Computed values

U3Sb2N2 (space group I4/mmm) / PBE / density: 11.26 g/cm³ / energy above competing phases: 21 meV/atom / cohesive energy: 5.86 eV/atom / states at Fermi level: 1.38 per eV per atom
Fe6Rh2N (space group Cmmm) / r2SCAN / density: 8.37 g/cm³ / cohesive energy: 4.91 eV/atom / states at Fermi level: 0.519 per eV per atom
PdZn2 (space group P6_222) / r2SCAN / density: 9.36 g/cm³ / energy above competing phases: 26 meV/atom / cohesive energy: 2.77 eV/atom / states at Fermi level: 0.31 per eV per atom
alpha-GaPO4 / r2SCAN / density: 3.55 g/cm³ / energy above competing phases: -60 meV/atom / cohesive energy: 5.24 eV/atom [expt.: density 3.54 g/cm³ (trigonal (quartz form), X-ray density)]